Calculated properties

When the etch step (*O)SiF3 + H2O(g) → *OH + SiF3(OH)(g) (H2O breaking the last Si-O back bond; once the site has reacted with 2 HF) on amorphous SiO2 with 1.4 free OH per nm² (at the Si that starts bonded to F at 1.56, F at 1.57, F at 1.58 and O at 1.59 Å, whose 1.59 Å bond breaks, 1.45 nm² cell) is calculated with r2SCAN+rVV10 (remark: one patch of a glass that a learned potential made; one site of one small amorphous model; the surface is metastable, as it has a lower form), the zero-point correction to the activation barrier (from the adsorbed state) is -0.10 eV, the zero-point correction to the transition-state energy (relative to the separated reactants) is 0.00 eV, the zero-point correction to the adsorption energy before reaction is 0.1 eV and the zero-point correction to the reaction energy (from the separated reactants to the separated products) is 0.04 eV.